DFT results

[r2SCAN] CoV2RuO6 (R3), +2% biaxial strain in the (0001) plane: lattice parameter a = 5.029 Å
[PBE] Ti2CN (R-3m, No. 166), +4.5% uniaxial deformation along [1-100]: lattice parameter a = 3.130 Å, cell length c = 14.77 Å, density ρ = 4.974 g/cc, average nearest-neighbor distance ⟨dNN⟩ = 2.146 Å, smallest first-neighbour distance of nitrogen = 2.146 Å, first-shell N bond distance (max.) = 2.226 Å
[PBE+U] VCrCs2F10 (Pmc21, No. 26): lattice parameter a = 5.759 Å, b-axis length = 8.202 Å, cell length c = 11.12 Å
[PBE] Al2LuLaO6 (I-42m, No. 121), +2.4% uniaxial deformation along [001]: lattice parameter a = 5.251 Å, cell length c = 7.744 Å, density ρ = 7.213 g/cc, average nearest-neighbor distance ⟨dNN⟩ = 2.015 Å, smallest first-neighbour distance of aluminum = 1.910 Å, first-shell Al bond distance (max.) = 1.936 Å